Calculated properties

[DFT-r2SCAN] CuNbO3 (copper niobium oxide) (P-1): lattice constant a = 5.217 Å, unit cell dimension b = 5.280 Å, c = 5.480 Å, mass density = 5.443 g/cm3, ⟨dNN⟩ = 1.909 Å, minimum distance between any two atoms = 1.884 Å
[DFT-r2SCAN] Li2GeZrSe4 (P2/m): lattice constant a = 6.703 Å, unit cell dimension b = 3.897 Å, c = 6.857 Å
[DFT-PBEsol] W-Ni compound WNi2 (P6/mmm): lattice constant a = 4.048 Å, c = 2.531 Å, mass density = 13.93 g/cm3, ⟨dNN⟩ = 2.401 Å, minimum distance between any two atoms = 2.337 Å
[DFT-r2SCAN] Mg-Ru-Ni-Al compound MgRuNiAl (F-43m): lattice constant a = 5.951 Å, mass density = 6.653 g/cm3, ⟨dNN⟩ = 2.577 Å, minimum distance between any two atoms = 2.577 Å